Calculated properties

r2SCAN meta-GGA predicts that NaCu3O2 (P-3m1) has a hole conductivity effective mass (directional harmonic mean) of 0.871 mₑ.
PET-OMAD-S (machine-learned potential) gives Sc3ZnS (Pm-3m, cubic) a longitudinal wave velocity of the polycrystalline aggregate of 5.997 km/s, a vt (polycrystal) of 3.364 km/s and a Debye temperature from elastic wave velocities of 402.4 K.
HSE06 hybrid DFT gives MoCo5 (P-62m, hexagonal) (remark: doubtful) a ΔHf of 0.11 eV per atom.
DFT (PBEsol) predicts that Sc2RuPt (P4/mmm) (+2% biaxial strain in the (100) plane) has a calculated band gap Eg of 0.00 eV.
HSE06 hybrid DFT gives wurtzite zinc selenide (P63mc, hexagonal) a calculated band gap Eg of 2.47 eV. Experimentally, it has a band gap of 2.8 eV (wurtzite, 300 K, direct).
DFT (PBEsol) predicts that RbAgS (P63/mmc, hexagonal) has a B0 of 37 GPa.
DSH+SOC gives La3LuO6 (P3m1) (+1.2% uniaxial strain along [0001]) a calculated minimum direct band gap of 6.612 eV.
DFT (PBEsol) predicts that Sr5SSe4 (I4/mmm, tetragonal) (remark: doubtful) has an electron band mass of 0.38 mₑ.
PET-OMAD-S (machine-learned potential) predicts that Y2W2Se9 (P-1, triclinic) has a B0 of 38 GPa.
PET-MAD-S 1.6 (machine-learned potential) gives orthorhombic copper germanium selenide a ΔHf of -0.29 eV per atom. In experiments on it, the formation enthalpy is -173.9 kJ/mol (298 K, EMF).
r2SCAN meta-GGA gives Ca2Pt2CoNiP4 (C222) a crystal density of 7.621 g cm⁻³, an average nearest-neighbour interatomic distance of 2.463 Å, a unit cell dimension a of 5.682 Å, a b-axis lattice constant of 9.601 Å, a c-axis lattice parameter of 5.687 Å and a mean Pt-site bond distance (CN = 4) of 2.379 Å.
HSE06 hybrid DFT gives CrAl2Ga2 (Fmmm) a Debye temperature from elastic wave velocities of 511.1 K.
HSE06 hybrid DFT predicts that In7N2P4As (R3m) (-2.25% uniaxial strain along [11-20], other dimensions held) has a calculated minimum direct band gap of 0.259 eV, an energy relative to the unstrained structure of 4.298 meV per atom and a uniaxial normal stress (compression negative) of -2.963 GPa.
r2SCAN meta-GGA predicts that LaRhBiO6 (P312) has a softest optical mode frequency at q = 0 (negative if unstable) of 101.6 cm⁻¹.
r2SCAN meta-GGA predicts that VMnGa (I4mm, tetragonal) (+1.5% uniaxial strain parallel to [001]) has a calculated band gap Eg of 0.00 eV.
DFT (PBEsol) gives In6WO12 (R-3, rhombohedral) (under biaxial strain of +1.5% in the (0001) plane) an energy relative to the unstrained structure of 4.147 meV per atom and a half-trace of the in-plane stress tensor (compression negative) of 3.495 GPa.
HSE06 hybrid DFT predicts that MgV3N (Pm-3m, cubic) has an electronic density of states near the Fermi level (within about 0.2 eV) of 0.966 states/eV per atom.
DFT (PBEsol) predicts that CaRu3SnGe (P-6m2) has an electronic density of states near the Fermi level (within about 0.2 eV) of 1.226 states/eV per atom, a spin polarisation of the electronic states near the Fermi level of -5.72 % and a maximum spin magnetic moment on a single atom of 0.319 μB.
WC predicts that RbNaMg2P2 (P4mm, tetragonal) has a calculated minimum direct band gap of 1.231 eV.
mBEEF gives LaBiInS4Cl (Cm, monoclinic) (remark: doubtful: it includes the strain energy of another functional's geometry) a ΔHf of -1.23 eV per atom.
HSE06 hybrid DFT predicts that InGa2Al2As5 (I-4m2, tetragonal) has a ΔHf of -0.49 eV per atom.
TPSS predicts that NaLiS (P42/mmc, tetragonal) has a volume of 20.0 Å3/atom.
DFT (PBEsol) predicts that InAl2PBi2 (P3m1, trigonal) has a B0 of 48 GPa.
DFT (PBEsol) gives Ra2Mg4Se3S3 (C2, monoclinic) a volume of 24.9 Å3/atom.